{"formula": "reaction Zr(CH2)(CH3)Cp2* → Zr(CH3)Cp2* + CH2* on Al-terminated D023-ZrAl3(110)", "xc": "rev-vdW-DF2", "remark": "the barrier may be too low, as DFT didn't follow the whole path", "zirconium-carbon distance in the activated complex (bond being broken) [Å]": 3.81, "magnitude of the TS imaginary frequency with the slab atoms held fixed [cm-1]": 57, "q_Bader(ads) at the TS [e]": -1.49, "zero-point energy contribution to the forward activation barrier [eV]": -0.05}